DFT (PBEsol) gives CoCuTiW [Pm] a calculated band gap of 0.00 eV.
TASK predicts that ordered ZrTe₀.₅Se₀.₅S [Pm] (superlattice with a 1 + 1 repeat) has a calculated band gap of 0.28 eV.
SCAN gives ordered WSi₀.₅Ge₁.₅ [Amm2] a calculated band gap of 0.00 eV.
MS-B86bl predicts that SnTi₃ [Pmmn] has a calculated band gap of 0.00 eV.
DFT (r2SCAN) gives AgCsF₅K [Pmmm] (superlattice with a 3 + 3 repeat) a calculated band gap of 0.00 eV.
r²SCANh gives GdLuO₃ [P3m1] (superlattice with a 1 + 1 repeat) a calculated band gap of 5.53 eV.
optPBE-vdW predicts that ordered CoVSe₁.₅S₁.₅ [Pm] (superlattice with a 1 + 1 repeat) has a calculated band gap of 0.00 eV.
DFT (PBEsol) predicts that chromium(III) nitride (CrN) [Pnma] has a calculated band gap of 0.00 eV.
hybrid DFT (HSE06) predicts that InN₂Ti₆Tl [P4/mmm] (superlattice with a 2 + 2 repeat) has a calculated band gap of 0.00 eV.
BEEF-vdW predicts that Fe₂GaGe [Fm3̄m] has a calculated band gap of 0.00 eV.
Measurements on PbTe (Fm-3m) find a band gap of 0.31 eV (direct). hybrid DFT (HSE06) predicts that rock salt lead monotelluride [Fm3̄m] has a calculated band gap of 1.18 eV.
hybrid DFT (HSE06) predicts that B₂Ir₃Pu [P6/mmm] has a calculated band gap of 0.00 eV.